At the PBE0-D3(BJ)//ωB97X-D3(BJ) level, F⁻ formation from gaseous MoFCl3 by electron-induced ion-pair dissociation, leaving MoCl3⁺ (remark: not checked against measurements) shows a thermodynamic threshold energy at 0 K of 10.31 eV.
According to HSE06 on r2SCAN geometries, an O atom (bonded to 3 In and 1 Zn; 3.80 Å from the defect) at interstitial H (charge -1; as H on metal; nearest metals Ga at 1.8 Å, In at 1.8 Å, Zn at 2.5 Å, In at 2.8 Å and Ga at 2.8 Å) in amorphous In-Ga-Zn oxide (In:Ga:Zn = 4:2:3) (remark: such values missed their lab check; a learned potential made the glass; usually not the lowest form at this charge) has a ¹⁷O QCC (C_Q) of 3.02 MHz.
At the PBEsol on rescaled r2SCAN geometries level, the phosphorus interstitial in Ir (Fm-3m, cubic) (at 1 bar P2, assuming no compound formation) (remark: not checked against measurements; the small cell strains the interstitial, raising its energy) shows a common logarithm of the equilibrium P-to-host atom ratio in solid solution at 100 °C of -37.7, a common logarithm of the equilibrium P-to-host atom ratio in solid solution at 400 °C of -23.2 and a common logarithm of the equilibrium P-to-host atom ratio in solid solution at 800 °C of -16.5.
At the transition-state theory on rev-vdW-DF2//r2SCAN+rVV10 level, the reaction O-H* + BuCHCH2 → O-(BuCHCH2·H)* (BuCHCH2 = 1-hexene) on SiOCH, modeled as methylated amorphous SiO2 with 2.8 Si-CH3 and 1.4 OH per nm² (in-plane cell area 1.45 nm², pressure of the gas 10 Pa) (remark: this method missed its lab check on sticking probabilities; one patch of a glass that a learned potential made; the slab may have a lower form) shows an Ea(from adsorbed state, 250 °C) in the Arrhenius rate law of 1.65 eV, a log10(k/s⁻¹) from the adsorbed state at 250 °C of -4.3, a log kb (base 10, backward reaction, s⁻¹) at 250 °C of -5.7 and a log10 of the reaction probability per surface collision at 250 °C of -16.4.
At the DD-r2SCAN level, a tellurium-for-oxygen substitution in monoclinic HfO2 (3-fold Hf-coordinated O site, mean distance 2.08 Å, total magnetic moment 1 μB for q = +1 and 0 μB for q = 0) (remark: it has rearranged away from the named sites; one charge is never the lowest (negative U); such values missed their lab check) shows a vertical emission energy for radiative electron capture at charge state +1 of 2.33 eV and a vertical optical ionization energy, electron to the conduction band, initial charge state 0 of 4.49 eV.
At the HSE06 level, tetragonal (P42/nmc) HfO2:Lu with Lu at a cation-site fraction of 6.25% and compensating V_O at an O-site fraction of 1.56% (zero stress, one Hf30Lu2O63 special quasirandom structure (SQS)) (remark: the same calculation in r2SCAN+rVV10 missed its lab check; functionals disagree widely) shows an average clamped static dielectric constant of 110.0, a lowest eigenvalue of the clamped static dielectric tensor of 20.0, a middle principal static relative permittivity at fixed strain of 81.8 and an ε_max^S (static, largest principal value) of 228.2.
At the HSE06 on r2SCAN geometries level, an added Mo atom in a-SiN:H (H content 20 at.%) (q = +1, mean over supercells) (remark: not checked against measurements; the glass is a bond-switching model; an electronic state is unsure; a lower path may be missing; a saddle is unconfirmed) shows an effective migration barrier over 10 Å, measured from the lowest site of 2.89 eV.
At the r2SCAN+rVV10 level, polar orthorhombic (Pca21) HfO2 with La on 12.5% of the cation sites and compensating vacancies on 3.12% of the O sites ((001) film, biaxial strain ε = -2%, one quasi-random cation arrangement in a Hf28La4O62 cell) (remark: not checked against measurements; the polar phase is strongly distorted) shows a lattice parameter a of 5.163 angstrom, a lattice constant b of 4.992 angstrom and a unit-cell dimension along the c axis of 5.221 angstrom.
At the r2SCAN+rVV10 level, rutile TiO2 with 1 Ti replaced by Te in a supercell of 16 formula units (stress-free, space group Fmm2) (remark: not checked against measurements; its symmetry isn't settled) shows an average bond length at the Ti sites of 1.957 angstrom, a minimum first-shell bond length R_min of Ti of 1.853 angstrom, an effective coordination number (ECoN) of Ti of 5.9, a maximum displacement of titanium atoms from their ideal sites of 0.06 angstrom, an average bond length at the Te sites of 2.071 angstrom and a minimum first-shell bond length R_min of Te of 1.997 angstrom.
According to scalar-relativistic r2SCAN, the isolated neutral Ba–Lu diatomic system (lowest electronic state found, unrestricted calculation) has a net unpaired electron count at an internuclear distance of 0.4 Å of 1, a net unpaired electron count at an internuclear distance of 0.45 Å of 1, a net unpaired electron count at an internuclear distance of 0.7 Å of 1, a net unpaired electron count at an internuclear distance of 0.8 Å of 1, a net unpaired electron count at an internuclear distance of 0.9 Å of 1 and a net unpaired electron count at an internuclear distance of 1 Å of 1.
At the DLPNO-CCSD(T)/CBS//B3LYP-D4 plus ωB97M-V/SMD solvation with no outer waters and a literature proton hydration energy level, the formation of the [Sn(OH)5(H2O)]⁻ anion by H⁺ release from aqueous [Sn(OH)4(H2O)2] (remark: the same calculation in ωB97M-V/SMD missed its lab check; the method's mean absolute error on like measurements is 4.4 log units) shows a −log Ka at 25 °C of 6.7.
At the harmonic transition-state theory on r2SCAN+rVV10//rev-vdW-DF2 level, the reaction Al(CH3)3Cl* → Al(CH3)3* + Cl* on Al/Sc-terminated Al3Sc(111) (remark: the same calculation in rev-vdW-DF2 missed its lab check on barriers; the path may rise further; only an estimate, as no saddle converged) shows a common logarithm of the rate constant of the back reaction in s⁻¹ per site, at 300 °C and unit coverages of 7.6.
According to PBEsol with spin-orbit coupling, a single layer of In2S3 adopting an α-In2Se3-type lattice (biaxial strain ε = +2%, relaxation started from a polar configuration, tetrahedrally coordinated metal below and octahedrally coordinated metal above) (remark: not checked against measurements) has a vacuum-aligned VBM (top-side vacuum, at fractional distance 0.38 from Γ to M) of -7.094 eV and a CBM energy at the Γ point referenced to the top-surface vacuum level of -6.007 eV.
At the rev-vdW-DF2 level, the reaction CCHCHCHC(C)CHC* + O* → CCHC(C)CHCHCC* + OH* on Ru(0001) shows a length of the breaking C-H bond in the transition state of 1.48 angstrom, a r(H···O) of the newly forming bond in the transition structure of 1.19 angstrom, a magnitude of the imaginary vibrational wavenumber at the saddle point, slab kept rigid of 1447 cm-1, a net adsorbate charge at the transition state from Bader analysis of -2.12 e and a ΔE_ZPE‡ for the forward reaction of -0.19 eV.
According to HSE06, an erbium-for-gallium substitution in hexagonal GaN has an only stable charge state of 0.00 e.
At the ωB97M-V/SMD//B3LYP-D4 level, the second intermediate in the aqueous cleavage of the Si-Si bond of SiH2(SiH3)-SiH3 (a cluster model of silicon) by HO2⁻ (keeping its O-O bond) (3 further explicit waters, etchant at 1 mol/L, associative path; at this point: with the bond broken and a new group on the center) shows an IAO charge on the central Si atom of 0.83 e, an IAO charge on the leaving Si of -0.20 e and a Wiberg index of the Si–O bond just formed of 0.67.